First-principles data

[r2SCAN ΔSCF] orthorhombic Hf0.5Zr0.5O2 between TiN(111) electrodes, Ti atom (bonded to 3 O at 2.00 to 2.22 Å and 3 N at 2.06 to 2.07 Å; in the electrode's outer plane that the polarization points towards) in a stack (remark: atoms' shifts narrowly missed their lab check; one small model of the interface; the stack's own moments are left out): core-level Ti 2p3/2 binding energy (from the Fermi level, calibrated to one measured line) = 455.04 eV, core-level Ti 2p binding-energy shift (relative to the mean line inside the electrode) = -0.08 eV
[r²SCAN] amorphous InGaZnO4 (a-InGaZnO4), Zn atom (bonded to 6 O; to 5 O without the defect; 3.24 Å from the defect) at an O vacancy (charge 0; the missing O was bonded to 1 In, 1 Ga and 2 Zn; nearest metals Ga at 1.7 Å, Zn at 1.8 Å, Zn at 2.3 Å, In at 2.4 Å and Zn at 3.2 Å) (remark: such values missed their lab check; a learned potential made the glass): quadrupole coupling C_Q of ⁶⁷Zn = -5.4 MHz, field-gradient asymmetry η = 0.44
[transition-state theory with Eckart tunneling on PBE0-D3(BJ)//ωB97X-D3(BJ)] gas-phase protolysis Ru(EtCp)(dmpd) + CH3OH → Ru(CH3O)(dmpd) + EtCpH, EtCpH: 1-ethylcyclopentadiene, dmpd: 2,4-dimethylpentadienyl (remark: the same calculation in ωB97M-V missed its lab check on rates): log10 of the rate constant in cm³ molecule⁻¹ s⁻¹ (100 °C, high-pressure limit) = -36.9, log10 of the rate constant in cm³ molecule⁻¹ s⁻¹ (200 °C, high-pressure limit) = -31.9, log10 of the rate constant in cm³ molecule⁻¹ s⁻¹ (300 °C, high-pressure limit) = -28.9, log10 of the rate constant in cm³ molecule⁻¹ s⁻¹ (400 °C, high-pressure limit) = -26.7
[r2SCAN+rVV10] polar orthorhombic (Pca21) Hf0.5Zr0.5O2 with Sc on 12.5% of the cation sites and compensating vacancies on 3.12% of the O sites, stress-free, one quasi-random Hf14Zr14Sc4O62 cell, uniform polarization reversal with oxygen crossing the cation planes, through Pbcm: volume per cation site (at the transition state) = 32.98 Å³, calculated band gap (at the transition state) = 3.5 eV
[r2SCAN+rVV10//rev-vdW-DF2] surface reaction Ru(CO)2_ads → Ru(CO)_ads + CO_ads over Ru(10-15) (remark: the same calculation in rev-vdW-DF2 missed its lab check): activation barrier from the adsorbed reactant = 0.03 eV
[r²SCAN] quartz (SiO2) (P3221), complex of C at the Si position and N at the O position, charge -1, C1 symmetry, atom: the defect's N, with 1 C and 1 Si as neighbours (remark: the structure may be metastable in r2SCAN): on-site force constant (stiffest axis, with all other atoms held) = 77.5 eV/Å², on-site force constant (middle axis, with all other atoms held) = 15.4 eV/Å², on-site force constant (softest axis, with all other atoms held) = 8.32 eV/Å²
[harmonic transition-state theory on RPBE//rev-vdW-DF2] reaction Sc(MeCp)2* → Sc(cyclo[C(CH2)CHCHCHCH])(MeCp)* + H* on Sc/Si-terminated ScSi(010) (axes c < a < b) (remark: the barrier may be too low, as DFT didn't follow the whole path): log10 of the forward rate constant in s⁻¹ (200 °C) = 0.8, log10 of the forward rate constant in s⁻¹ (300 °C) = 2.9, log10 of the forward rate constant in s⁻¹ (400 °C) = 4.4, log10 of the backward rate constant in s⁻¹ (300 °C, per site at unit coverages) = 3.9
[optB86b-vdW on r2SCAN geometries] WSi2 (I4/mmm), Cu at the W position (remark: not checked against measurements; may not be converged with the cell's size): solution energy (against bulk Cu and bulk W) = 2.79 eV
[PBEsol (partly with r2SCAN force constants) + T-matrix and Boltzmann transport] 4H-SiC, Al at the C position, 4H polytype, hexagonal (h) C site, charge -1, no free-carrier scattering, 1e20 defects/cm³ (remark: the same calculation in r2SCAN missed its lab check on dopants that give free carriers; the defect's scattering is probably a little low; from a small supercell, whose images affect the defect strongly): lattice thermal conductivity at 300 K (perpendicular to c) = 189 W/(m K), lattice thermal conductivity at 300 K (along c) = 174 W/(m K)
[LC-ωPBE-D3(BJ)/SMD//B3LYP-D4] Ge–Si bond cleavage in Ge(SiH3)(OH)2-SiH3 (a cluster model of SiGe) by F⁻ in aqueous solution, 4 further explicit waters, etchant at 1 mol/L, associative path (remark: this method missed its lab check; ωB97M-V's barriers for Ge and SiGe are far above those from measured etch rates): Gibbs energy barrier at 25 °C (largest rise from the reactants or any minimum reached first) = 144.5 kJ/mol, log10 of the Eyring rate per bond in s⁻¹ (25 °C, 1 mol/L of etchant) = -12.5
[GGA-PBEsol] r-TiO2 (rutile phase), (101) film clamped to the lattice of RhO2, space group P21/c (remark: not checked against measurements): lowest zone-center optical phonon (24-atom cell, no LO-TO splitting) = 41 cm-1, highest zone-center optical phonon (24-atom cell, no LO-TO splitting) = 817 cm-1
[rev-vdW-DF2] CH3C(CH2)CH3(ads) on RuAl(100) with Al termination: shortest bond from adsorbate C to surface Al = 2.03 Å, longest C-C bond length within the adsorbate = 1.56 Å
[HSE] wurtzite AlN containing 50 at.% erbium relative to total cations, stress-free, one quasi-random Al24Er24N48 cell, single domain (remark: not checked against measurements): elastic constant C11 = 218 GPa, elastic constant C12 = 127 GPa, elastic constant C13 = 118 GPa, elastic constant C33 = 173 GPa, elastic constant C44 = 81 GPa
[optB88-vdW//rev-vdW-DF2] elementary step RhO(acac)* → O* + Rh(acac)* over Rh(211), acac: acetylacetonate (remark: this method puts whole depositions too far uphill): reaction energy (each species adsorbed separately) = -0.03 eV
[rev-vdW-DF2//r2SCAN+rVV10] CF2 adsorbed on hydroxylated monoclinic HfO2(-111), with 2.3 terminal OH and 2.3 bridging OH per nm², coverage 0.76 per nm², intact (remark: not checked against measurements; at best metastable, as a reacted form is lower in r2SCAN+rVV10; a bond of the surface opens): adsorption energy (negative if bound) = -1.45 eV
[r2SCAN + T-matrix and Boltzmann transport] Si, substitutional Nb atom, charge -1, 2 unpaired electrons, no free-carrier scattering (remark: this method missed its lab check on dopants that give free carriers; leaves out scattering by the defect's spin or reorientation; rough, as it's largely extrapolated to long waves): lattice thermal conductivity at 300 K (1e21 defects/cm³) = 24.1 W/(m K)
[r2SCAN+rVV10] In,Nb co-doped antipolar orthorhombic Pbca HfO2 with 12.5% In and 12.5% Nb on the cation sites, stress-free, one quasi-random Hf24In4Nb4O64 cell (remark: not checked against measurements): energy relative to the polar Pca21 phase = -16.4 meV per formula unit
[scalar-relativistic ωB97M-V] Cl–Ni pair (neutral atoms, isolated), lowest electronic state found, relative to the separate atoms (remark: not checked against measurements): interaction energy (0.2 Å apart) = 9026.8 eV, interaction energy (0.25 Å apart) = 5637.7 eV, interaction energy (0.3 Å apart) = 3667.3 eV, interaction energy (0.35 Å apart) = 2454.6 eV, interaction energy (0.4 Å apart) = 1703.2 eV, interaction energy (0.45 Å apart) = 1226.1 eV
[r2SCAN-D4//ωB97X-D3(BJ)] the reactant complex of the gas-phase abstraction Ir(MeCp)(chd) + OH → Ir(cyclo[CH2CHCHCHCHCH])(MeCp) + H2O, doublet; chd: 1,3-cyclohexadiene (remark: not checked against measurements): enthalpy at 298 K relative to the separated reactants = -147.8 kJ/mol
[HISS] missing oxygen atom in amorphous In-Zn oxide with an In-to-Zn atomic ratio of 2:1, mean over samples (remark: a learned potential made the glass; not checked against measurements): long-range migration barrier from the deepest site (charge +2) = 1.31 eV
[a collision-limit estimate on ωB97M(2)//PBE0-D3(BJ)] gas-phase reaction CoCp(CO)(N2) → CoCp(CO) + N2 (remark: not checked against measurements; far from the other functionals; a ground state's spin is unsure): log10 of an upper bound on the high-pressure rate constant in s⁻¹ (200 °C) = -0.5, log10 of an upper bound on the high-pressure rate constant in s⁻¹ (300 °C) = 2.8, log10 of an upper bound on the high-pressure rate constant in s⁻¹ (400 °C) = 5.0
[scalar-relativistic Hartree-Fock] an isolated pair of neutral F and Sn atoms, lowest electronic state found, relative to the separate atoms (remark: not checked against measurements): interaction energy (0.2 Å apart) = 8325.4 eV, interaction energy (0.25 Å apart) = 5127.4 eV, interaction energy (0.3 Å apart) = 3368.5 eV, interaction energy (0.35 Å apart) = 2343.6 eV, interaction energy (0.4 Å apart) = 1690.4 eV, interaction energy (0.45 Å apart) = 1232.2 eV
[B2GP-PLYP-D3(BJ)//ωB97X-D3(BJ)] electron-impact fragmentation of AsBr2 gas into the cation AsBr⁺ and the atomic anion Br⁻ (remark: not checked against measurements): thermochemical threshold energy at 0 K = 8.03 eV
[transition-state theory on optB88-vdW//r2SCAN+rVV10] bare TiN(100), reaction [C4H10N]* + Ru(tmm)(CO)3 → [C4H10N]Ru(tmm)(CO)2* + CO (Ru(tmm)(CO)3 = tricarbonyl(trimethylenemethane)ruthenium) at a full inhibitor layer of butylamine (bound by BuNH2 → C4H10N* + ½ H2; 5.6 per nm²), less one molecule per cell,, 1.78 nm² cell, gas at 10 Pa (remark: not checked against measurements; a higher saddle may lie on the way; a spectator ligand has slipped on or left its metal; an unconfirmed saddle; its electronic state is in doubt; the separated products may be too high; with estimated vibrations): log10 of the net rate per site in s⁻¹, ignoring competing reactions (150 °C) = -21.2, log10 of the net rate per site in s⁻¹, ignoring competing reactions (250 °C) = -17.6, log10 of the net rate per site in s⁻¹, ignoring competing reactions (350 °C) = -15.2
[r2SCAN on r2SCAN+rVV10 geometries] clean (10-10)-oriented GaN surface, surface Ga atom (bonded to 3 N, and to O of the adsorbate; 0.1 Å above the adsorbate-free surface's top heavy atom) beside reacted EtOH (split into C2H5O (on Ga) and H (on N)), coverage 1.01 per nm² (remark: other products may be lower): Bader charge of Ga (ground state) = 1.71 e, Bader charge of Ga (with the core hole, counting its charge) = 2.05 e
[r2SCAN+rVV10] InF3 (01-12), ligand transfer F* + BCl3 → Cl* + BFCl2, which hands Cl to a top In atom (originally bonded to 6 F; already with 1 Cl in place of as many F), 1.17 nm² cell (remark: this method missed its lab check on barriers): activation barrier (from the adsorbed state) = 0.93 eV, transition-state energy (relative to the separated reactants) = -0.13 eV, reverse barrier (from the adsorbed products) = 1.94 eV, overall barrier (largest rise from any state to a later one, desorption included) = 1.48 eV
[rev-vdW-DF2] Al(CH3)2Cl(ads) on Al3Ti(110) with Al termination (remark: an adsorbate has partly split; some starts fell apart, so it may be short-lived): zero-point energy change on adsorption = 0 eV, net Bader charge on the adsorbate = -0.79 e, work function change on adsorption (one adsorbate per 1.4 nm²) = 0.25 eV, highest harmonic wavenumber of the adsorbate = 2987 cm-1
[r2SCAN with half a core hole] amorphous phase of In-Ga-Zn-O with 2:1:1 cation stoichiometry, O atom (neighbours Zn at 1.86 Å (which has 3 O), In at 2.19 Å (5 O), In at 2.28 Å (5 O), In at 2.47 Å (6 O); 3.86 Å from the defect) at an O vacancy (charge 0; the missing O was bonded to 3 In and 1 Ga; nearest metals In at 1.5 Å, In at 1.9 Å, Ga at 2.4 Å, In at 2.8 Å and Zn at 3.2 Å), 1 eV broadening, energy scale calibrated to ZnO's measured peak (remark: not checked against measurements; a learned potential made the glass; includes a lasting rearrangement of the glass): peak cross-section of the O K-edge absorption (1st of 2 peaks) = 1.41 Mb, peak cross-section of the O K-edge absorption (2nd of 2 peaks) = 0.92 Mb
[scalar-relativistic r2SCAN] an isolated pair of neutral Si and Cd atoms, lowest electronic state found: highest occupied orbital energy (1.1 Å apart) = -5.45 eV, highest occupied orbital energy (1.2 Å apart) = -5.57 eV, highest occupied orbital energy (1.3 Å apart) = -5.67 eV, highest occupied orbital energy (1.4 Å apart) = -5.75 eV, highest occupied orbital energy (1.5 Å apart) = -5.63 eV, highest occupied orbital energy (1.6 Å apart) = -5.51 eV
[GGA-PBEsol] P substituting for Al at the metastable form of the coincidence interface of RuAl(110) with O-terminated α-quartz SiO2(0001), one solute atom per 1.26 nm², matched at 10:6 surface cells, rotated by 0°, SiO2 strained by 1.1% and -1% (remark: the same calculation in r2SCAN missed its lab check; an idealized interface, with no sites tried inside the SiO2; the partner has distorted; the clean interface may be only metastable; the interface was relaxed in a higher electronic state; the conductor would break within itself first; the fracture surfaces are metastable; the bare oxygen-rich face may have a lower form): Rice-Wang change in the work of separation per solute atom (negative if embrittling) (solute on the RuAl fracture surface) = -0.06 eV
[ωB97M-V/C-PCM//B3LYP-D4] the aqueous cleavage of the Si-Si bond of Si(OH)3-SiH3 (a cluster model of silicon) by HF2⁻, 2 further explicit waters, etchant at 1 mol/L, associative path (remark: this method missed its lab check; the change with temperature is unreliable): log10 of the Eyring rate per bond in s⁻¹ (80 °C, 1 mol/L of etchant) = 5.0
[r²SCAN] Ca and Hf co-doped wurtzite GaN (4.17% and 4.17% of cation sites, respectively), stress-free, one quasi-random Ga44Ca2Hf2N48 cell (remark: not checked against measurements): lattice constant a = 3.226 Å, lattice constant c = 5.215 Å